Computed values

When a (100)-oriented AlGaO6Te surface in P4_2nm (terminated by 3 O over GaAlTe, from the bulk band edges) is calculated with HSE06, the ionization potential is 9.62 eV.
When the Co–vacancy pair moving on the Ag sublattice in Ag is calculated with r2SCAN, the migration barrier (in all three dimensions) is 0.68 eV, the top of the highest hop in which the guest moves is 0.68 eV, the activation energy of diffusion is 1.54 eV, the vacancy formation energy is 0.86 eV and the solute-vacancy binding energy (positive if they attract) is 0.00 eV. Experimentally, Ag (Fm-3m) has an activation energy of diffusion of 60 kcal/mol (for Co).